Simulation summary

When the gas-phase dissociation InCl2(OEt) → InCl2 + OEt is calculated with r2SCAN-D4//ωB97X-D3(BJ) (remark: not checked against measurements; a structure keeps a stray imaginary mode), the BDE at 0 K is 2.65 eV.
When the gas-phase dissociation HfBr(NMe2)3 → Hf(NMe2)3 + Br is calculated with r2SCAN-D4//ωB97X-D3(BJ) (remark: not checked against measurements), the BDE at 0 K is 5.02 eV.
When WCl5(NCO) → WCl5 + NCO (gas phase) is calculated with ωB97M-V//ωB97X-D3(BJ) (remark: not checked against measurements; far from the other functionals), the BDE at 0 K is 2.33 eV.
We ran ωB97M-V//ωB97X-D3(BJ) on the gas-phase dissociation GaMe(OAc) → Ga(OAc) + CH3 (remark: not checked against measurements) and found that its BDE at 0 K is 1.01 eV.